Calculated properties

We ran rev-vdW-DF2 on Al(dmap)(CH3)2 adsorbed on Al/Ni-terminated NiAl(110) (dmap: 1-dimethylamino-2-propoxide) and found that its aluminum–oxygen bond length in the adsorbate is 1.90 Å, its carbon–oxygen bond length in the adsorbate is 1.45 Å and its longest intra-adsorbate C-N bond length is 1.50 Å.